Simulation summary

When Br on Ge's site in zinc-blende GeSi [F-43m] is calculated with HSE06 hybrid DFT (remark: a lower state may be missing; not converged with the cell's size; a charge may not be stable), the transition level above valence band (0/-1) is 1.07 eV and the transition level below conduction band (0/-1) is 0.02 eV. We ran ωB97M-V/SMD//B3LYP-D4 with 12 explicit outer waters plus a DLPNO-CCSD(T) correction found without them on the aqueous equilibrium [Al(C6H4O2)(H2O)4]⁺ ⇌ [Al(C6H4O2)(OH)(H2O)3] + H⁺ (ligand, in any protonation state: catecholate) (remark: the same calculation in ωB97M-V/SMD missed its lab check; the method's mean absolute error on like measurements is 1.9 log units) and found that its pKa at 25 °C is 5.3. We ran r2SCAN on r2SCAN+rVV10 geometries on an Al atom (bonded to O and 2 C, and to 2 Rh of the surface) of intact adsorbed AlMe2(OiPr) on bare Rh(111) (coverage 1.01 per nm²) (remark: partly dissociated, with a bond stretched by over 18%; at best metastable, as a reacted form is lower) and found that its Bader charge of Al (ground state) is 2.25 e, its Bader charge of Al (with the core hole, counting its charge) is 1.86 e and its adsorbate's gain of Bader electrons with the core hole (which overstates the charge transfer) is 1.19. We ran r2SCAN meta-GGA on an In atom (bonded to 5 O and 1 H; to 6 O without the defect; 1.97 Å from the defect) at an O vacancy holding one H (charge +1; as H on metal; the missing O was bonded to 2 In and 1 Ga; nearest metals Ga at 1.7 Å, In at 2.2 Å, In at 2.3 Å, Zn at 2.7 Å and Zn at 3.5 Å) in amorphous In-Ga-Zn-O (In:Ga:Zn = 4:2:3) (remark: not checked against measurements; a learned potential made the glass; without the cell's charged background, about 0.2 eV higher per unit of positive charge; with the core hole its sign may differ) and found that its initial-state In 1s binding-energy shift (relative to its element's mean in the defect-free film) is 0.42 eV and its initial-state In 1s binding-energy shift (relative to the same atom without the defect) is 0.41 eV. We ran RPBE on r2SCAN+rVV10 geometries on a single Pd atom on unsupported monolayer hexagonal BN with one B vacancy at 2% equibiaxial tensile strain (remark: not checked against measurements; leaving the opening costs more) and found that its barrier to pass through the sheet from where it lands is 1.44 eV. We ran ωB97M-V//ωB97X-D3(BJ) on F⁺ elimination from ReF₄⁺ in vacuum to yield ReF₃ (remark: not checked against measurements) and found that its dissociation energy at 0 K is 12.18 eV. We ran LAK on r2SCAN geometries on an In atom (neighbours O at 2.05, 2.12, 2.14 and 2.26 Å; H at 1.85 Å; nearest metal Zn at 3.09 Å; 1.85 Å from the defect) at an O vacancy holding one H (charge -1; as H on metal; the missing O was bonded to 2 In and 1 Ga; nearest metals Ga at 1.9 Å, In at 2.0 Å, In at 2.2 Å, Zn at 3.3 Å and Zn at 3.4 Å) in reduced-density amorphous InGaZnO₄ (ρ = 4.75 g cm⁻³) (remark: such values missed their lab check, which had only other elements; a learned potential made the glass; the structure isn't a minimum in HSE06; metals trap two of the electrons, and in HSE06 such forms are almost never as stable as charge +1) and found that its quadrupole coupling C_Q of ¹¹⁵In is 135 MHz and its field-gradient asymmetry η is 0.39. When aqueous SiH2(OH)-BH3⁻ (initial state, bond at the dash not yet attacked) is calculated with ωB97M-V/SMD//B3LYP-D4 (remark: continuum solvation is poor at so high a charge), the Si-B Wiberg bond order (bond to the leaving group) is 1.02, the intrinsic atomic orbital charge on the central Si is 0.96 e, the intrinsic atomic orbital charge on the leaving B is -0.78 e, the HOMO energy is -8.628 eV and the LUMO energy (may be a diffuse state) is 1.025 eV. We ran PBEsol ΔSCF on r2SCAN+rVV10 geometries on an N atom (in C2H6N; bonded to 2 C, and to Si of the surface) of reacted Sn(NMe2)4 (split into C6H18N3Sn (on Si) and C2H6N (on Si)) on (2×1)-reconstructed Si(100) surface with each dimer atom capped by one H (coverage 0.85 × 10¹⁴ cm⁻²) (remark: its lab check passed, but had no case like this; other products may be lower) and found that its core-level N 1s binding energy (from the vacuum level of the adsorbate-free surface, calibrated to one measured line) is 402.90 eV. We ran LAK on r2SCAN geometries on a Ga atom (with a share of the trapped electrons; neighbours O at 1.86, 1.87 and 1.99 Å; nearest metal In at 2.79 Å; 1.6 Å from the defect) at an O vacancy (charge 0; the missing O was bonded to 3 In and 1 Ga; nearest metals Ga at 1.6 Å, In at 1.9 Å, In at 2.4 Å, In at 2.5 Å and In at 3.7 Å) in amorphous ternary oxide containing indium and gallium in a mole ratio of 3 to 1 (remark: such values missed their lab check; a learned potential made the glass) and found that its quadrupole coupling C_Q of ⁷¹Ga is 20.6 MHz and its field-gradient asymmetry η is 0.74. When the reaction O-H* + Ru(tmm)(CO)3 → O-Ru(CO)3(tmm·H)* (Ru(tmm)(CO)3 = tricarbonyl(trimethylenemethane)ruthenium) at a full inhibitor layer of aniline (bound by aniline + OH* → C6H6N* + H2O; 2.3 per nm²), less one molecule per cell, on hydroxylated monoclinic ZrO₂(1̄11) facet bearing 4.5 bridging OH groups per square nanometer (1.33 nm² supercell) is calculated with ωB97M-V//r2SCAN+rVV10 (remark: not checked against measurements; other bonds change too), the transition-state energy (relative to the separated reactants) is 0.28 eV, the activation barrier (from the adsorbed state) is 1.35 eV, the shift of the transition-state energy by the inhibitor (inhibited less uninhibited surface, each at its best site) is -0.16 eV and the reaction energy (from the separated reactants to the adsorbed products) is -0.15 eV. We ran harmonic transition-state theory on optB88-vdW//rev-vdW-DF2 on the reaction Ru(Me-amd)* + O* → Ru* + CH3NC(CH3)(O)NCH3* on Ru(10-11) (Me-amd: N,N'-dimethylacetamidinate) (remark: the same calculation in rev-vdW-DF2 missed its lab check on barriers) and found that its log10 of the forward rate constant in s⁻¹ (200 °C, per site at unit coverages) is -10.5, its log10 of the forward rate constant in s⁻¹ (300 °C, per site at unit coverages) is -6.3, its log10 of the forward rate constant in s⁻¹ (400 °C, per site at unit coverages) is -3.4 and its log10 of the backward rate constant in s⁻¹ (300 °C, per site at unit coverages) is 1.8. When the gas-phase dissociative electron attachment e⁻ + GeMe3(SiCl3) → GeMe3 + SiCl3⁻ is calculated with r2SCAN-D4//ωB97X-D3(BJ) (remark: not checked against measurements), the thermochemical threshold energy at 0 K is 0.43 eV. We ran r2SCAN meta-GGA on an In atom (bonded to 5 O and 1 H; to 6 O without the defect; 2.25 Å from the defect) at an O vacancy holding two H (charge 0; as two H on metals; the missing O was bonded to 3 In and 1 Zn; nearest metals In at 2.0 Å, In at 2.2 Å, In at 2.3 Å, Zn at 3.1 Å and Ga at 3.6 Å) in amorphous In-Ga-Zn-O (In:Ga:Zn = 2:1:1) (remark: not checked against measurements; a learned potential made the glass; with the core hole its sign may differ) and found that its initial-state In 1s binding-energy shift (relative to its element's mean in the defect-free film) is 0.07 eV and its initial-state In 1s binding-energy shift (relative to the same atom without the defect) is 0.36 eV. When the band of the antisymmetric deformation of CH3 bonded to N (4 modes per cell) at the reacting site after the step N-H* + SiMe3(NMe2) → N-SiMe2(NMe2)* + CH4 on β-Si₃N₄(0001) functionalized with NH₂ at 6.0/nm² and NH at 6.0/nm² (cell area 1.5 nm²) is calculated with r2SCAN+rVV10 (remark: not checked against measurements; the product may have lower forms), the infrared intensity (per cell, field normal to the surface) is 19 km/mol. We ran harmonic transition-state theory on rev-vdW-DF2 on dissociation of adsorbed MoOI₃ into MoOI₂* and I* on Si-terminated t-MoSi₂(112) (tetragonal) (remark: this method missed its lab check on barriers; the saddle has no imaginary mode on a rigid slab; the barrier may be too low, as DFT didn't follow the whole path) and found that its log10 of the forward rate constant in s⁻¹ (200 °C) is 8.8, its log10 of the forward rate constant in s⁻¹ (300 °C) is 9.4, its log10 of the forward rate constant in s⁻¹ (400 °C) is 9.8 and its log10 of the backward rate constant in s⁻¹ (300 °C, per site at unit coverages) is 5.4.